Computed values

NiSe2 (#205), P substitutional on Se, sublattice concentration 1/16 | GGA-PBE (remark: doubtful: it includes the strain energy of another functional's geometry) | substitution energy: -0.07 eV